{"compound": "bare (1̄11)-oriented monoclinic ZrO₂ surface", "system": "ordered monolayer of the amine C10H6F17N (R-NH2 → RNH2*, R = 1H,1H,2H,2H-perfluorodecyl), 1-molecule cell, 2.25 molecules/nm²", "method": "rev-vdW-DF2", "tail gauche bond count [per cell]": 0, "mean number of adsorbate–substrate bonds [per molecule]": 1, "bond distance between the adsorbate N and the surface Zr [Å]": 2.41}